compound & system & theory & remark & result \\
\hline
a-In–Ga–Zn–O with cation ratio In:Ga:Zn = 3:1:1 & In atom (bonded to 6 O at 2.03 to 2.46 Å), pristine, quenched model 1 & r2SCAN & such values missed their lab check, which had only other elements; a learned potential made the glass; the sign means little, as η is near 1 & C_Q (e²qQ/h) of ¹¹⁵In -302 MHz; quadrupolar asymmetry 0.90 \\
low-density a-InGaZnO$_{4}$ (ρ = 5.53 g/cm³) & In atom (bonded to 6 O; 3.66 Å from the defect) at an O vacancy holding one H (charge +1; as H on metal; the missing O was bonded to 2 In and 1 Zn; nearest metals In at 1.9 Å, In at 2.0 Å, In at 3.2 Å, Zn at 3.4 Å and In at 3.4 Å) & r2SCAN & such values missed their lab check, which had only other elements; a learned potential made the glass; includes a lasting rearrangement of the glass & C_Q (e²qQ/h) of ¹¹⁵In -310 MHz; quadrupolar asymmetry 0.38 \\
a-In–Ga–Zn–O with cation ratio In:Ga:Zn = 2:1:1 & In atom (with a share of the trapped electrons; neighbours O at 2.23, 2.23, 2.23 and 2.25 Å; nearest metal Zn at 2.68 Å; 2.15 Å from the defect) at an O vacancy holding one H (charge -1; as H on metal; the missing O was bonded to 2 In and 2 Zn; nearest metals Zn at 1.5 Å, In at 2.1 Å, In at 2.2 Å, Zn at 2.4 Å and In at 3.4 Å) & LAK on r2SCAN geometries & such values missed their lab check, which had only other elements; a learned potential made the glass; it may ionize in a larger cell; metals trap two of the electrons, and in HSE06 such forms are almost never as stable as charge +1 & C_Q (e²qQ/h) of ¹¹⁵In 327 MHz; quadrupolar asymmetry 0.78 \\
a-In–Ga–Zn–O with cation ratio In:Ga:Zn = 1:1:2 & In atom (bonded to 5 O at 2.04 to 2.29 Å), pristine, quenched model 4 & LAK on r2SCAN geometries & such values missed their lab check, which had only other elements; a learned potential made the glass & C_Q (e²qQ/h) of ¹¹⁵In -252 MHz \\
amorphous ternary oxide containing indium and gallium in a mole ratio of 3 to 1 & In atom (bonded to 5 O at 2.03 to 2.24 Å), pristine, quenched model 2 & LAK on r2SCAN geometries & such values missed their lab check, which had only other elements; a learned potential made the glass & C_Q (e²qQ/h) of ¹¹⁵In 447 MHz \\
a-In–Ga–Zn–O with cation ratio In:Ga:Zn = 2:2:1 & In atom (neighbours O at 2.07, 2.11, 2.11, 2.22 and 2.22 Å; nearest metal Ga at 3.27 Å; 2.59 Å from the defect) at interstitial H (charge +1; as a hydroxyl; nearest metals In at 2.6 Å, In at 2.8 Å, In at 2.9 Å, In at 3.0 Å and Ga at 3.1 Å) & r2SCAN & such values missed their lab check, which had only other elements; a learned potential made the glass; the sign means little, as η is near 1 & C_Q (e²qQ/h) of ¹¹⁵In 183 MHz; quadrupolar asymmetry 1 \\
a-In–Ga–Zn–O with cation ratio In:Ga:Zn = 3:1:2 & In atom (bonded to 5 O; 2.58 Å from the defect) at interstitial H (charge +1; as a hydroxyl; nearest metals Ga at 2.4 Å, In at 2.6 Å, In at 2.6 Å, Zn at 2.7 Å and In at 2.8 Å) & r2SCAN & such values missed their lab check, which had only other elements; a learned potential made the glass; the sign means little, as η is near 1 & C_Q (e²qQ/h) of ¹¹⁵In 165 MHz; quadrupolar asymmetry 0.99 \\
amorphous ternary oxide containing indium and gallium in a mole ratio of 1 to 1 & In atom (bonded to 4 O; to 5 O without the defect; 3.55 Å from the defect) at an O vacancy holding two H (charge +2; as one H on metal and a hydroxyl; the missing O was bonded to 1 In and 2 Ga; nearest metals Ga at 1.8 Å, Ga at 1.9 Å, In at 2.4 Å, Ga at 3.4 Å and In at 3.8 Å) & r2SCAN & such values missed their lab check, which had only other elements; a learned potential made the glass; the sign means little, as η is near 1 & C_Q (e²qQ/h) of ¹¹⁵In -284 MHz; quadrupolar asymmetry 0.93 \\